Computed values

| crystal | case | theory | remark | result |
|---|---|---|---|---|
| O-vacancy defect near the interface of an amorphous SiO2 film on amorphous InGaZnO4 (model #2) | 3.2 Å into the amorphous InGaZnO4 from interface 1, total charge +1, reaction: H in the O vacancy → the vacancy + H on a nearby anion | HSE06 + transition-state theory with a kT/h prefactor | one path at one site in one model; an end point may not be fully relaxed; not checked against measurements | log10 of the zero-point-corrected forward rate per second (at 125 °C) -2.8; log10 of the zero-point-corrected forward rate per second (at 400 °C) 3.9; log10 of the zero-point-corrected reverse rate per second (at 125 °C) 9.2; log10 of the zero-point-corrected reverse rate per second (at 400 °C) 11.0 |
| near-interface Si dangling bond with three Si back-bonds at Al2O3/Si(001) | 0.9 Å into the Si from interface 1, the upper (001) face of Si against Al2O3, total charge 0, reaction: Si-H → bare Si + H in a nearby bond | HSE06 + transition-state theory with a kT/h prefactor | one path at one site in one model; this method missed its lab check | log10 of the zero-point-corrected forward rate per second (at 125 °C) -11.2; log10 of the zero-point-corrected forward rate per second (at 400 °C) -1.1 |
| Si DB backed by three O atoms near the Si0.75Ge0.25(001)/SiO2 interface, Si0.75Ge0.25 strained to Si | 3.6 Å into the amorphous SiO2 from interface 2, total charge 0, reaction: Si-H + HF → Si-F + H2 | r2SCAN + transition-state theory with a kT/h prefactor | one path at one site in one model; not checked against measurements | log10 of the zero-point-corrected forward rate per second (at 125 °C) -5.8; log10 of the zero-point-corrected forward rate per second (at 400 °C) 2.1 |
| regular O site near the interface between amorphous In3GaZn2O8 and amorphous HfO2 on top of it | 6.6 Å into the amorphous In3GaZn2O8 from interface 2, total charge +1, reaction: O-H → H on another O, sought towards the channel's middle | HISS + transition-state theory with a kT/h prefactor | one path at one site in one model; may include a change elsewhere in the stack; not checked against measurements | log10 of the zero-point-corrected forward rate per second (at 125 °C) -5.0; log10 of the zero-point-corrected forward rate per second (at 400 °C) 2.6; log10 of the zero-point-corrected reverse rate per second (at 125 °C) -6.0; log10 of the zero-point-corrected reverse rate per second (at 400 °C) 2.0 |
| Si dangling bond with one Ge, one O and one Si neighbour near the interface of HfO2/SiO2 on (001)-oriented Si0.75Ge0.25 strained to Si | 0.6 Å into the Si0.75Ge0.25 from interface 1, the upper (001) face of Si0.75Ge0.25 against SiO2, total charge 0, reaction: Si-H + H′2 → Si-H′ + HH′ | HSE06 + transition-state theory with a kT/h prefactor | one path at one site in one model; an end point may not be fully relaxed; more than one step, with one saddle converged; this method missed its lab check | log10 of the zero-point-corrected forward rate per second (at 125 °C) -9.9; log10 of the zero-point-corrected forward rate per second (at 400 °C) -0.4; log10 of the zero-point-corrected reverse rate per second (at 125 °C) -13.4; log10 of the zero-point-corrected reverse rate per second (at 400 °C) -2.4 |
| a C dangling bond (backed by three Si, a C adatom over a second-layer C) near the interface of nitrided SiO2 on the polar faces of 4H-SiC | 0.5 Å into the amorphous SiO2 from interface 1, the Si face, (0001), of 4H-SiC against nitrided SiO2, total charge +1, reaction: C-H + H in a bond of the channel → bare C + H2 | r2SCAN + transition-state theory with a kT/h prefactor | one path at one site in one model; the bonds that change differ from those named; an end point may not be fully relaxed; more than one step, with one saddle converged; the same calculation in HSE06 missed its lab check | log10 of the zero-point-corrected forward rate per second (at 125 °C) -0.9; log10 of the zero-point-corrected forward rate per second (at 400 °C) 5.0 |
| V_O near the a-HfO2/a-InGaZn4O7 interface | 6.7 Å into the amorphous InGaZn4O7 from interface 1, total charge 0, reaction: the O vacancy + H2 → 2 H on its cations | HISS + transition-state theory with a kT/h prefactor | one path at one site in one model; not checked against measurements | log10 of the zero-point-corrected forward rate per second (at 125 °C) -4.6; log10 of the zero-point-corrected forward rate per second (at 400 °C) 2.8; log10 of the zero-point-corrected reverse rate per second (at 125 °C) 4.0; log10 of the zero-point-corrected reverse rate per second (at 400 °C) 7.9 |
| an O vacancy near the interface of amorphous Al2O3 on amorphous InGaZnO4 | 2.0 Å into the amorphous Al2O3 from interface 2, total charge +2, reaction: H in the O vacancy + H on a nearby anion → the vacancy + H2 | HISS + transition-state theory with a kT/h prefactor | one path at one site in one model; may include a change elsewhere in the stack; the reactants have a lower arrangement; not checked against measurements | log10 of the zero-point-corrected forward rate per second (at 125 °C) 8.9; log10 of the zero-point-corrected forward rate per second (at 400 °C) 10.8 |
| N dangling bond bonded to two Si, close to the interface of Si2N2O on (001) Si | 4.6 Å into the amorphous Si2N2O from interface 1, total charge 0, reaction: N-H → bare N + H on a nearby anion | HSE06 + transition-state theory with a kT/h prefactor | one path at one site in one model; not checked against measurements | log10 of the zero-point-corrected forward rate per second (at 125 °C) -20.9; log10 of the zero-point-corrected forward rate per second (at 400 °C) -6.8; log10 of the zero-point-corrected reverse rate per second (at 125 °C) 4.4; log10 of the zero-point-corrected reverse rate per second (at 400 °C) 8.1 |
| an O vacancy near the interface of amorphous Al2O3 on amorphous In3GaZn2O8 | 2.4 Å into the amorphous In3GaZn2O8 from interface 2, total charge +2, reaction: H in the O vacancy + H on a nearby anion → the vacancy + H2 | HISS + transition-state theory with a kT/h prefactor | one path at one site in one model; not checked against measurements | log10 of the zero-point-corrected forward rate per second (at 125 °C) -1.6; log10 of the zero-point-corrected forward rate per second (at 400 °C) 4.6; log10 of the zero-point-corrected reverse rate per second (at 125 °C) 7.3; log10 of the zero-point-corrected reverse rate per second (at 400 °C) 9.8 |
| near-interface C dangling bond backed by three Si, Al2O3 on 4H-SiC(0001) | 0.9 Å into the 4H-SiC from interface 2, the C face, (000-1), of 4H-SiC against Al2O3, total charge +1, reaction: among the atoms of C-H + H in a bond of the channel, a step that breaks C-Si, C-H and Al-H and forms C-H and C-Al | HISS + transition-state theory with a kT/h prefactor | one path at one site in one model; a more direct path may be much lower; the reactants have a lower arrangement; the same calculation in HSE06 missed its lab check | log10 of the zero-point-corrected forward rate per second (at 125 °C) -8.5; log10 of the zero-point-corrected forward rate per second (at 400 °C) 0.5 |
| N dangling bond bonded to two Si, close to the interface of Si3N4 on (001) Si | 1.6 Å into the amorphous Si3N4 from interface 1, total charge 0, reaction: N-H → bare N + H on a nearby anion | HSE06 + transition-state theory with a kT/h prefactor | one path at one site in one model; not checked against measurements | log10 of the zero-point-corrected forward rate per second (at 125 °C) -3.6; log10 of the zero-point-corrected forward rate per second (at 400 °C) 3.4; log10 of the zero-point-corrected reverse rate per second (at 125 °C) 10.8; log10 of the zero-point-corrected reverse rate per second (at 400 °C) 11.9 |
| a regular Si-O bond near the interface of orthorhombic Hf0.5Zr0.5O2(100) on amorphous SiO2 | 0.6 Å into the amorphous SiO2 from interface 1, total charge 0, reaction: among the atoms of Si-O + H2O, a step that breaks Hf-O, Hf-O and O-H and forms Hf-O and O-H | r2SCAN + transition-state theory with a kT/h prefactor | one path at one site in one model; a more direct path may be much lower; not checked against measurements | log10 of the zero-point-corrected forward rate per second (at 125 °C) -9.1; log10 of the zero-point-corrected forward rate per second (at 400 °C) 0.1; log10 of the zero-point-corrected reverse rate per second (at 125 °C) 9.4; log10 of the zero-point-corrected reverse rate per second (at 400 °C) 11.1 |
| Si₂Ge-back-bonded Ge dangling bond near the interface of SiO2 with strain-free Si0.25Ge0.75(001) | 0.9 Å into the Si0.25Ge0.75 from interface 1, total charge 0, reaction: Ge-H → bare Ge + H in a nearby bond | HISS + transition-state theory with a kT/h prefactor | one path at one site in one model; the same calculation in HSE06 missed its lab check | log10 of the zero-point-corrected forward rate per second (at 125 °C) -18.1; log10 of the zero-point-corrected forward rate per second (at 400 °C) -5.2 |
| V_O defect in the interface region of GeO2 on Ge(001) | 0.6 Å into the amorphous GeO2 from interface 1, total charge 0, reaction: Ge-Ge + HF → Ge-F + H-Ge | RPBE + transition-state theory with a kT/h prefactor | one path at one site in one model; the bonds that change differ from those named; may include a change elsewhere in the stack; not checked against measurements | log10 of the zero-point-corrected forward rate per second (at 125 °C) 4.3; log10 of the zero-point-corrected forward rate per second (at 400 °C) 8.1 |
| an N dangling bond (backed by two Si) near the interface of nitrided SiO2 on Si(001) | 1.9 Å into the amorphous SiO2 from interface 2, total charge -1, reaction: N-H + H in a bond of the channel → bare N + H2 | HISS + transition-state theory with a kT/h prefactor | one path at one site in one model; the bonds that change differ from those named; not checked against measurements | log10 of the zero-point-corrected forward rate per second (at 125 °C) -2.1; log10 of the zero-point-corrected forward rate per second (at 400 °C) 4.2 |
| near-interface N dangling bond back-bonded to two Si for Si3N4 on polar GaN faces | 1.8 Å into the amorphous Si3N4 from interface 2, the N face, (000-1), of GaN against Si3N4, total charge 0, reaction: N-H → bare N + H on a nearby anion | HISS + transition-state theory with a kT/h prefactor | one path at one site in one model; not checked against measurements | log10 of the zero-point-corrected forward rate per second (at 125 °C) -4.2; log10 of the zero-point-corrected forward rate per second (at 400 °C) 3.0; log10 of the zero-point-corrected reverse rate per second (at 125 °C) -2.7; log10 of the zero-point-corrected reverse rate per second (at 400 °C) 3.9 |
| V_O near the interfaces of a HfO2/SiO2 bilayer on Si(001) | 0.7 Å into the amorphous SiO2 from interface 1, the upper (001) face of Si against SiO2, total charge 0, reaction: Si-Si + HF → Si-F + H-Si | r2SCAN+rVV10 + transition-state theory with a kT/h prefactor | one path at one site in one model; an end point may not be fully relaxed; the reactants have a lower arrangement; not checked against measurements | log10 of the zero-point-corrected forward rate per second (at 125 °C) 1.1; log10 of the zero-point-corrected forward rate per second (at 400 °C) 6.2 |
| regular Ga-O bond near the interface of Al2O3 on GaN(0001) | 0.1 Å into the amorphous Al2O3 from interface 1, the Ga face, (0001), of GaN against Al2O3, total charge 0, reaction: Ga-O + H2 → Ga-H + H-O | r2SCAN + transition-state theory with a kT/h prefactor | one path at one site in one model; not checked against measurements | log10 of the zero-point-corrected forward rate per second (at 125 °C) 2.5; log10 of the zero-point-corrected forward rate per second (at 400 °C) 7.0 |
| V_O near the a-Al2O3/a-InGaZn4O7 interface | 1.0 Å into the amorphous InGaZn4O7 from interface 1, total charge +2, reaction: H in the O vacancy + H on a nearby anion → the vacancy + H2 | HISS + transition-state theory with a kT/h prefactor | one path at one site in one model; not checked against measurements | log10 of the zero-point-corrected forward rate per second (at 125 °C) 1.9; log10 of the zero-point-corrected forward rate per second (at 400 °C) 6.6; log10 of the zero-point-corrected reverse rate per second (at 125 °C) 4.1; log10 of the zero-point-corrected reverse rate per second (at 400 °C) 7.9 |
| a regular O atom near the interface of amorphous HfO2 on amorphous InGaZnO4 | 2.7 Å into the amorphous InGaZnO4 from interface 1, total charge +1, reaction: O-H → H on another O, sought towards the channel's middle | HISS + transition-state theory with a kT/h prefactor | one path at one site in one model; may include a change elsewhere in the stack; not checked against measurements | log10 of the zero-point-corrected forward rate per second (at 125 °C) 5.5; log10 of the zero-point-corrected forward rate per second (at 400 °C) 8.8; log10 of the zero-point-corrected reverse rate per second (at 125 °C) 9.8; log10 of the zero-point-corrected reverse rate per second (at 400 °C) 11.3 |
| an As dangling bond (backed by two Ga and one Al) near the interface of Al2O3 on As-terminated GaAs(001) | 1.0 Å into the GaAs from interface 2, the lower As-terminated (001) face of GaAs against Al2O3, total charge 0, reaction: As-H → bare As + H in a nearby bond | r2SCAN + transition-state theory with a kT/h prefactor | one path at one site in one model; the bonds that change differ from those named; not checked against measurements | log10 of the zero-point-corrected forward rate per second (at 125 °C) -6.1; log10 of the zero-point-corrected forward rate per second (at 400 °C) 1.9 |
| V_O near the interface of amorphous SiO2 deposited on monolayer MoS2 | 2.5 Å into the amorphous SiO2 from interface 1, total charge 0, reaction: Si-Si + H2O → Si-OH + H-Si | HSE06+D3(BJ) + transition-state theory with a kT/h prefactor | one path at one site in one model; the reactants have a lower arrangement; not checked against measurements | log10 of the zero-point-corrected forward rate per second (at 125 °C) 1.3; log10 of the zero-point-corrected forward rate per second (at 400 °C) 6.3 |
| V_O near the a-La2O3/a-SiO2 interface | 0.3 Å into the amorphous SiO2 from interface 1, total charge +1, reaction: H in the O vacancy → the vacancy + H on a nearby anion | r2SCAN + transition-state theory with a kT/h prefactor | one path at one site in one model; not checked against measurements | log10 of the zero-point-corrected forward rate per second (at 125 °C) -10.0; log10 of the zero-point-corrected forward rate per second (at 400 °C) -0.4 |
| V_O near the a-HfO2/a-In2O3 interface | 6.5 Å into the amorphous In2O3 from interface 1, total charge +2, reaction: H in the O vacancy + H on a nearby anion → the vacancy + H2 | r2SCAN + transition-state theory with a kT/h prefactor | one path at one site in one model; the reactants have a lower arrangement; not checked against measurements | log10 of the zero-point-corrected forward rate per second (at 125 °C) 3.4; log10 of the zero-point-corrected forward rate per second (at 400 °C) 7.5 |
| V_N near the SiO2/GaN(1-100) interface | 3.3 Å into the GaN from interface 1, total charge +2, reaction: H in the N vacancy → the vacancy + H on a nearby anion | HISS + transition-state theory with a kT/h prefactor | one path at one site in one model; not checked against measurements | log10 of the zero-point-corrected forward rate per second (at 125 °C) -15.9; log10 of the zero-point-corrected forward rate per second (at 400 °C) -3.9; log10 of the zero-point-corrected reverse rate per second (at 125 °C) -1.0; log10 of the zero-point-corrected reverse rate per second (at 400 °C) 4.9 |
| an O vacancy near the interface of amorphous ZrO2 on amorphous SiO2 | 5.6 Å into the amorphous ZrO2 from interface 1, total charge +1, reaction: H in the O vacancy → the vacancy + H on a nearby anion | r2SCAN + transition-state theory with a kT/h prefactor | one path at one site in one model; not checked against measurements | log10 of the zero-point-corrected forward rate per second (at 125 °C) -19.5; log10 of the zero-point-corrected forward rate per second (at 400 °C) -6.1 |
| an In dangling bond (backed by two P and one O) near the interface of HfO2 on In-terminated InP(001) | 0.9 Å into the InP from interface 2, the lower cation-terminated (001) face of InP against HfO2, total charge 0, reaction: In• + H2 → In-H + H | r2SCAN+rVV10 + transition-state theory with a kT/h prefactor | one path at one site in one model; the released atom ends up bonded, not free; not checked against measurements | log10 of the zero-point-corrected forward rate per second (at 125 °C) -7.6; log10 of the zero-point-corrected forward rate per second (at 400 °C) 1.0; log10 of the zero-point-corrected reverse rate per second (at 125 °C) 8.3; log10 of the zero-point-corrected reverse rate per second (at 400 °C) 10.4 |
| V_O near the a-Al2O3/a-SiO2 interface | 0.5 Å into the amorphous SiO2 from interface 1, total charge +1, reaction: H in the O vacancy → the vacancy + H on a nearby anion | HISS + transition-state theory with a kT/h prefactor | one path at one site in one model; more than one step, with one saddle converged; not checked against measurements | log10 of the zero-point-corrected forward rate per second (at 125 °C) -11.8; log10 of the zero-point-corrected forward rate per second (at 400 °C) -1.5 |
| regular Si–Si bond near the Si(001)/Si4O5N2 interface | 1.0 Å into the Si from interface 1, total charge 0, reaction: Si-Si + H2O → Si-OH + H-Si | r2SCAN+rVV10 + transition-state theory with a kT/h prefactor | one path at one site in one model; not checked against measurements | log10 of the zero-point-corrected forward rate per second (at 125 °C) -11.1; log10 of the zero-point-corrected forward rate per second (at 400 °C) -1.1; log10 of the zero-point-corrected reverse rate per second (at 125 °C) -9.3; log10 of the zero-point-corrected reverse rate per second (at 400 °C) 0.0 |
| As dangling bond (back-bonds to one As, one Ga and one In) near Al2O3 on In0.5Ga0.5As(001) with an As-terminated surface | 1.4 Å into the In0.5Ga0.5As from interface 2, the lower As-terminated (001) face of In0.5Ga0.5As against Al2O3, total charge +1, reaction: As-H + H in a bond of the channel → bare As + H2 | HSE06 + transition-state theory with a kT/h prefactor | one path at one site in one model; the bonds that change differ from those named; an end point may not be fully relaxed; more than one step, with one saddle converged; the reactants have a lower arrangement; not checked against measurements | log10 of the zero-point-corrected forward rate per second (at 125 °C) -8.2; log10 of the zero-point-corrected forward rate per second (at 400 °C) 0.6 |
| regular O atom near the interface of amorphous Al2O3 on ZnO(11-20) | 3.5 Å into the amorphous Al2O3 from interface 2, total charge +1, reaction: O-H → H on another O, sought towards the channel's middle | HSE06 + transition-state theory with a kT/h prefactor | one path at one site in one model; the bonds that change differ from those named; not checked against measurements | log10 of the zero-point-corrected forward rate per second (at 125 °C) 10.9; log10 of the zero-point-corrected forward rate per second (at 400 °C) 12.0; log10 of the zero-point-corrected reverse rate per second (at 125 °C) 2.6; log10 of the zero-point-corrected reverse rate per second (at 400 °C) 7.1 |